Simulation summary

Tl-doped 3C-SiC (F-43m) with 6.25% of the C sites substituted (3.0×10²¹ cm⁻³), periodically repeated neutral dopants, lattice constants fixed at the undoped r2SCAN values, no SOC
functional: r2SCAN
remark: not checked against measurements; the valence band edge is ill-defined
calculated mean energy of the majority-spin Tl p level in the gap (above the valence band edge): 1.42 eV
calculated bottom of the majority-spin Tl p level in the gap (above the valence band edge): 0.91 eV
calculated top of the majority-spin Tl p level in the gap (above the valence band edge): 1.89 eV
filling of the majority-spin Tl p level in the gap: 88 %
share on Tl of the majority-spin Tl p level in the gap: 31 %